crystal & symmetry & system & functional & remark & result \\
\hline
gas-phase addition pathway from WO$_{2}$Cl$_{2}$ + H$_{2}$ to WH(O)(OH)Cl$_{2}$ & - & - & PW6B95-D3(BJ)//ωB97X-D3(BJ) & not checked against measurements & ΔH of reaction at 298 K 40.1 kJ/mol \\
Cu substituting for Al at the Σ5 (310)[001] symmetric tilt grain boundary in CsCl-type RuAl & - & 1.18 solute atoms per nm² & r²SCAN & - & minimum Cu-Al distance 2.39 angstrom; minimum Cu-Ru distance 2.59 angstrom; Bader partial charge on the Cu solute -0.25 e; dilation normal to the GB plane relative to the clean GB -0.02 angstrom \\
F2 adsorbed on bare amorphous InGaZnO4 & - & coverage 0.86 per nm², reacted: split into F (on Ga and Zn) and F (on Zn), 1 F-F bond opened & rev-vdW-DF2//r²SCAN+rVV10 & not checked against measurements; one small patch, and a learned potential made the glass; other products may be lower & ΔE$_{ads}$, reactive, from the gas phase (exothermic < 0) -4.05 eV \\
GaN & - & point defect $\mathrm{Nb_{Ga}}$, direction-averaged, q = +2, n$_{def}$ = 1e20 cm⁻³, carrier-phonon scattering not included & r²SCAN + T-matrix and Boltzmann transport & this method missed its lab check on dopants that give free carriers; the defect's scattering is probably a little low & κ$_{lat}$ at room temperature with boundary scattering (L = 20 nm) 17.6 W m-1 K-1; κ$_{lat}$ at room temperature with boundary scattering (L = 100 nm) 42.6 W m-1 K-1; κ$_{lat}$ at room temperature with boundary scattering (L = 1000 nm) 88.8 W m-1 K-1 \\
0.25 ML O(fcc)/Ir(111)-(2×2) & - & surface Ir atom (bonded to 9 Ir, and to Se of the adsorbate; 1.2 Å below the adsorbate-free surface's top heavy atom) beside intact adsorbed H2Se, coverage = 0.98/nm2 & r²SCAN+rVV10 & - & shortest Ir–Ir bond 2.73 angstrom; max. Ir-Ir bond distance 2.74 angstrom; bond length between surface Ir and adsorbate Se 2.46 angstrom \\
wurtzite AlN alloyed with Sc at 41.7% of the cation sites & - & (0001) epitaxial film, +1% biaxial strain, alloy modeled by one Al$_{28}$Sc$_{20}$N$_{48}$ SQS & r²SCAN & the same calculation in HSE06 missed its lab check & computed E$_{g}$ (counting any defect levels) 3.34 eV \\
PSG with a cation fraction P/(P + Si) of 1/9 (model Si$_{32}$P$_{4}$O$_{74}$) & - & reaction P-O + HF → P-F + H-O of one molecule with one P-O bond, one typical site, d(P–O) = 1.57 Å, ∠P–O–Si = 132°, attacked P coordination 4 O, leaving O coordination 1 P + 1 Si & rev-vdW-DF2 on r²SCAN+rVV10 geometries & the same calculation in r2SCAN+rVV10 missed its lab check on reaction energies; the glass is a bond-switching model & reaction energy relative to the gas-phase molecule and the pristine glass (negative = exothermic) -0.01 eV \\
AuAl$_{2}$ & Fm$\bar{3}$m & - & PBEsol + defect scattering theory & not checked against measurements; this defect holds the excess only above a site fraction of about 3e-09 at 400 °C; spin-orbit coupling would change it & Δρ$_{0}$ per at.% excess Au, Au_Al antisite-compensated, dilute limit 4.62 uOhm cm \\
gas-phase reaction Hf(CH3)2Cp2 + HOSiH2OSiH2OH → Hf(OSiH2OSiH2OH)(CH3)Cp2 + CH4 & - & path: proton relay through the neighboring OH; second reactant: a molecular model of a pair of neighbouring silanols; surface modeled: silica & transition-state theory with Eckart tunneling on ωB97M-V//ωB97X-D3(BJ) & not checked against measurements; the direct proton transfer may be lower & log10 k at 100 °C (high-pressure limit, k in cm³ molecule⁻¹ s⁻¹) -18.8; log10 k at 200 °C (high-pressure limit, k in cm³ molecule⁻¹ s⁻¹) -18.6; log10 k at 300 °C (high-pressure limit, k in cm³ molecule⁻¹ s⁻¹) -18.4; log10 k at 400 °C (high-pressure limit, k in cm³ molecule⁻¹ s⁻¹) -18.3 \\
a shorted capacitor of tetragonal (P4mm) BaTiO3 (001) between Pt(001) electrodes & - & 21 cation planes thick, ending in BaO, fcc Pt strained to fit the film, abrupt single-domain model, planes counted from the interface that the polarization points away from & r²SCAN+rVV10 & not checked against measurements & average Bader charge of the cations in cation plane 13 1.56 e; average Bader charge of the cations in cation plane 14 2.28 e; average Bader charge of the cations in cation plane 15 1.56 e; average Bader charge of the cations in cation plane 16 2.28 e; average Bader charge of the cations in cation plane 17 1.56 e; average Bader charge of the cations in cation plane 18 2.28 e \\
Si2N2O on Si(001) & - & Si dangling bond (backed by three Si, a centre of the Pb family) near the interface, 0.8 Å into the Si from interface 1, total charge 0, reaction: Si• + NH3 → Si-NH2 + H & r²SCAN & one path at one site in one model; the released atom ends up bonded, not free; the bonds that change differ from those named; the products have a lower arrangement; the end differs between HSE06 and r2SCAN; only H's modes are counted; not checked against measurements & zero-point energy correction to the forward activation energy, with hydrogen -0.213 eV; zero-point energy contribution to the forward reaction barrier for deuterium -0.150 eV; ΔZPE of the reverse barrier with hydrogen -0.123 eV; ΔE$_{ZPE}$,rev (D) -0.087 eV; change in reaction energy due to zero-point energy, for hydrogen -0.090 eV; difference in zero-point energy between products and reactants, with deuterium -0.064 eV \\
NbAs & I4$_{1}$md & unsupported (001) film with a thickness of 0.59 nm, made, 4 atomic layers thick, inequivalent surfaces, Nb-terminated top covered by an ordered oxygen overlayer at 8.3 atoms nm⁻², T = 300 K, current ∥ the more conductive in-plane ⟨100⟩ axis & RPBE on rescaled r²SCAN geometries & not checked against measurements & ballistic conductance per unit width at E − E$_{F}$ = -0.2 eV 3.09 G₀/nm; ballistic conductance per unit width at E − E$_{F}$ = -0.1 eV 3.62 G₀/nm; ballistic conductance per unit width at E − E$_{F}$ = +0.1 eV 3.90 G₀/nm; ballistic conductance per unit width at E − E$_{F}$ = +0.2 eV 3.99 G₀/nm \\
Si-substituted anatase TiO$_{2}$ (1 Si on Ti sites per 8 formula units) & - & (101) film at +2% biaxial strain, space group Cm, the ideal anatase cell's axes, single domain at 0 K and fixed strain & LDA & the same calculation in r2SCAN+rVV10 missed its lab check; r2SCAN+rVV10 missed a lab check of how strain shifts anatase's soft mode & out-of-plane induced polarization at 1 MV/cm (softer sense) 2.77 μC cm⁻²; volumetric energy storage density (ESD) at 1 MV/cm across the film thickness in the softer bias polarity 1.38 J/cm³ \\
bixbyite In$_{2}$O$_{3}$ & - & point defect $\mathrm{Va_{In}}$, charge -2, spin 1/2, on the In site with 6 O at a mean 2.19 Å, about C1 symmetry, nucleus: O with 4 In at 2.17 to 2.26 Å, 2.73 Å from the atom with the most spin & r²SCAN on HSE06 geometries & this charge is never the stable one & ¹⁷O quadrupole coupling constant 1.87 MHz; local spin population from Voronoi analysis 0.054 electrons \\
single Cd atom on freestanding graphene with a H-terminated four-atom hole (one C and its three neighbours), one H on each of 6 rim atoms & - & - & HSE06+rVV10 on r²SCAN+rVV10 geometries & not checked against measurements; assumes that the spin changes freely & activation energy for penetration of the sheet from the site where it lands 2.61 eV \\
unmodified TiN (100) surface & - & ordered monolayer of the thiol C10H5F17S (R-SH → RS* + ½ H2, R = 1H,1H,2H,2H-perfluorodecyl), 3.74 molecules/nm², 2 per cell & optB88-vdW on rev-vdW-DF2 geometries & not checked against measurements; noisy by about 0.05 eV & substrate workfunction (WF) before SAM deposition 3.19 eV \\
CHC* dissociation into CH* and C* on the Co/Si-terminated CoSi(100) surface & - & - & harmonic transition-state theory on rev-vdW-DF2 & this method missed its lab check on barriers; the surface itself rearranges & log10 of the backward rate constant in site⁻¹ s⁻¹ at 300 °C and unit coverages 5.4 \\
polar orthorhombic (Pca21) Hf0.5Zr0.5O2 with Si on 6.25% of the cation sites & - & (001) film at -2% biaxial strain, one quasi-random Hf15Zr15Si2O64 cell, uniform polarization reversal with oxygen crossing the cation planes, through Pbcm & LDA & not checked against measurements & ferroelectric switching energy barrier 137.1 meV per formula unit; total energy change on polarization reversal with the dopant configuration frozen 1.1 meV per formula unit; P$_{sp}$ (half the switching charge along c) 77.9 μC cm⁻² \\
interstitial C near SiO$_{2}$ on the (0001) and (000-1) faces of 4H-SiC & - & interface 1 of 4H-SiC(0001) (Si face) with SiO$_{2}$, 4.2 Å into the 4H-SiC, 1 C + 2 Si neighbours bonded for q = +2, 1 C + 3 Si for q = -2 & r²SCAN & one site in one model; shallow levels aren't counted; a lower state of another sort isn't counted; its depth differs with its charge & favored charge state with the Fermi energy at the 4H-SiC VBM 2 e; thermodynamically stable charge state with the Fermi level at the 4H-SiC CBM -1 e \\
monoclinic HfO$_{2}$ & - & $\mathrm{Si_{Hf}}$-$\mathrm{Sn_{Hf}}$ associate, charge 0, atom: O with 1 Si at 1.67 Å, 1 Sn at 2.07 Å and 1 Hf at 2.11 Å, 1.7 Å from the defect & PBEsol ΔSCF on r²SCAN geometries & such values missed their lab check & O 1s binding energy shift with respect to the corresponding site in the pristine bulk 1.12 eV; O 1s core-level binding energy shift relative to the average over O sites in the perfect crystal 0.89 eV \\
the reaction Hacac* → acac* + H* on Si-terminated IrSi(011) (axes b < a < c) & - & Hacac: acetylacetone (enol), acac: acetylacetonate & rev-vdW-DF2 & not checked against measurements & reaction energy for separately adsorbed reactants and products -0.47 eV \\
Mo & Im$\bar{3}$m & adsorbed C* on the (110) facet, step-site C bonded to 2 edge plus 2 terrace Mo neighbors, non-reconstructed (5 4 $\bar{1}$) slab, steps ∥ [1$\bar{1}$1], 11.5 Å terraces, 8.1 Å of step per adsorbate & PBEsol & - & vertical position with respect to the bulk-terminated step edge (positive upward) 0.19 angstrom; Δx from the unrelaxed step edge (+x towards the lower terrace) -1.19 angstrom; minimum C-Mo distance 1.96 angstrom \\
isolated system of one neutral zinc atom and one neutral hafnium atom & - & lowest state found, head-on (180° c.m. scattering), c.m. energies & scalar-relativistic Hartree-Fock & not checked against measurements & distance of closest approach at 300 eV 0.866 angstrom; distance of closest approach at 1000 eV 0.652 angstrom; distance of closest approach at 3000 eV 0.4763 angstrom \\
OH* → H* + O* on CH$_{3}$C-precovered Rh(111) (6.0 CH$_{3}$C/nm²) & - & lateral cell area: 1.01 nm² & r²SCAN+rVV10//rev-vdW-DF2 & the same calculation in rev-vdW-DF2 missed its lab check on clean surfaces' barriers; the slab's lower magnetic state isn't used & activation energy from the adsorbed reactant 1.00 eV; reverse activation energy relative to the separately adsorbed products 1.25 eV; ΔE$_{TS}$ relative to the clean surface (gas-phase reference for both) 0.11 eV \\